Within DFT-HSE06, the (11-20) surface of KCaBiI6 (P312) (15.8 Å film) is found to have a calculated bandgap energy of 2.99 eV.

A neutral Ga-on-Te antisite defect (site 1 of 4) in InGa3Te2Se2 (P3m1, #156) (48-atom cell, from the pure elements) was studied in r2SCAN+D4, where its E_form equals 2.42 eV.

Within DFT-r2SCAN, La-site Ra in Ba2LaRuO6 (P-1, #2) (1 in 4) (remark: not the ground state) is found to have a total spin magnetic moment of the cell of 11 μB.

Pb2RuBiO6 (P21/c) was studied in DFT-PBEsol (remark: not the ground state), where its min. optical phonon freq. at Γ (imag. as negative) equals 36.16 1/cm.

Ni-site As (site 2 of 2) in T′-La4Ni3O8 (1 in 6) was studied in DFT-HSE06, where its total spin magnetic moment of the cell equals 5 μB and its highest spin magnetic moment among all atomic sites equals 1.528 μB.

AlIn4GaSe6 (Cm) was studied in HSE06+D3, where its energy relative to the composition-weighted average of In5GaSe6 and Al5GaSe6 in their Cm forms equals 0.038 meV/atom.

Within DFT-HSE06, S substituting for Cl (12-fold site) in Ba2SrCl6 (P-62m) (5.56% S) is found to have a calculated widest DOS gap near the Fermi level E_F of 2.666 eV, a calculated ε(lowest unoccupied) − ε(highest occupied) of 1.873 eV, a total spin magnetic moment of the cell of 1 μB and a highest spin magnetic moment among all atomic sites of 0.783 μB.

Si-site Sb (site 2 of 2) in α-SrSiO3 (C2/c, #15) (1 in 6) was studied in DD-RSH-CAM, where its calculated ε(lowest unoccupied) − ε(highest occupied) equals 4.659 eV, its total spin magnetic moment of the cell equals 1 μB and its highest spin magnetic moment among all atomic sites equals 0.329 μB.

Bi-site W in PtBiSe (P213, #198) (1 in 8) was studied in rev-vdW-DF2, where its average DOS within approximately ±0.4 eV of the Fermi level equals 0.446 states/eV per atom.

a CoPtNi2(100) slab (I-4m2, #119) (3.6 Å film) was studied in DFT-HSE06, where its magnetic moment per atom equals 1.17 μ_B/atom.

a L12 Fe3Pt(311) slab (Pm-3m, #221) (5.5 Å film) was studied in DFT-r2SCAN, where its average DOS within approximately ±0.2 eV of the Fermi level equals 0.672 states/eV per atom, its spin polarization near the Fermi level equals -53.28 % and its highest spin magnetic moment among all atomic sites equals 3.305 μB.

Within DFT-r2SCAN, a TaNbCrRu(110) slab (P4mm, #99) (6.6 Å film) is found to have an E_vac − E_F of 4.48 eV.

Within r2SCAN+D3(BJ), ZrSSe (P2/m) is found to have a hole eff. mass (directional harmonic avg.) of 0.644 m_e.

Within r2SCAN+D4, Ca4BiTe2Br (I4/mmm, #139) is found to have a calculated widest DOS gap near the Fermi level E_F of 1.401 eV and a calculated ε(lowest unoccupied) − ε(highest occupied) of 1.401 eV.

PtPd6Au2 (C2/m, #12) was studied in DFT-r2SCAN, where its unit-cell edge length a equals 8.853 Å, its b-axis lattice constant equals 3.954 Å and its lattice constant c equals 8.395 Å.

Sr4CrMoO8 (Cmmm, #65) was studied in DFT-r2SCAN, where its volumetric mass density equals 5.458 g cm⁻³, its average nearest-neighbor distance ⟨d_NN⟩ equals 2.109 Å, its unit-cell edge length a equals 5.461 Å, its b-axis lattice constant equals 12.67 Å, its lattice constant c equals 5.511 Å and its mean Mo–neighbor distance (6 nearest neighbors) equals 1.963 Å.

Within DFT-PBEsol, As substituting for O (site 4 of 5) in Bi2Se3O10 (C2/c) (1 in 20) is found to have a substitution energy E_sub of 3.92 eV.

Within mBEEF, a neutral Mg-site vacancy in BaMg2PtSi (I4mm, #107) (25-atom cell) (remark: doubtful: the average over energy may be far from the value at the Fermi level itself, and can even change the other way) is found to have an average DOS within approximately ±0.4 eV of the Fermi level of 0.480 states/eV per atom.

a Hf2Zr3N4(10-10) slab (P-3m1, #164) (5.6 Å film) was studied in SevenNet-l3i5 (machine-learned potential), where its surface formation energy equals 1.92 J/m2.

Within DD-RSH-CAM+SOC, CsRbCa2Bi2 (P4mm, #99) is found to have a calculated bandgap energy of 1.36 eV.

Within GLLB-SC, BaSrGa4Te8 (C222, #21) is found to have an average electron effective mass of 0.26 m_e.

Se substituting for S (site 3 of 3) in Zn6S5Te (R3) (1 in 20) was studied in AM05 (remark: doubtful: it includes the strain energy of another functional's geometry), where its substitution energy E_sub equals 0.21 eV.

Within DFT-PBEsol, TaAu2Cu (P4/mmm) is found to have a Debye characteristic temperature from elastic data of 242.4 K.

Within PET-OMAD-S (machine-learned potential), a neutral vanadium-on-Ti antisite defect in TiV2Ru (F-43m, #216) (32-atom cell, from the pure elements) is found to have an E_form of -0.04 eV.

Within DFT-PBEsol, RbPbTlBr6 (P312, #149) (remark: doubtful) is found to have a hole eff. mass (directional harmonic avg.) of 3.826 m_e.

a Zr2Ni3CuGa2(11-20) slab (P3m1, #156) (8.2 Å film) was studied in DFT-PBEsol, where its E_vac − E_F equals 4.35 eV.

Within DFT-HSE06, the (001) surface of AuSn3Sb (P21/c) (17.8 Å film) is found to have a calculated bandgap energy of 0.00 eV.

Au substituting for Hg in Cs2HgSnTe4 (I-42m) (1 in 4) was studied in r2SCAN+D3(BJ), where its calculated widest DOS gap near the Fermi level E_F equals 0.568 eV and its calculated ε(lowest unoccupied) − ε(highest occupied) equals 0.000 eV.

The (010) surface of Ru2CoNiGe4 (Cm) (3.7 Å film) was studied in DFT-PBEsol, where its E_vac − E_F equals 4.80 eV.

an Ir2Si(110) slab (Fm-3m, #225) (11.9 Å film) was studied in DFT-PBEsol, where its E_vac − E_F equals 5.15 eV.

La5Ag4Al (P4/mmm, #123) was studied in DFT-PBEsol (remark: without LO-TO splitting), where its highest-frequency Γ mode without LO–TO splitting equals 209 1/cm.

Within r2SCAN+rVV10, neutral O at an interstitial site in Pt3Ni5 (Cmmm, #65) (32-atom cell, Pt-rich) (remark: doubtful: it includes the strain energy of another functional's geometry) is found to have an E_form of -0.07 eV.